formula, space group, case, functional, electron work function [eV]
Sr3YFe4Sn12, Pm-3n, (1 1 0) face, r²SCAN, 3.6
CoPd, Cmcm, (0 1 0) face, r²SCAN, 4.5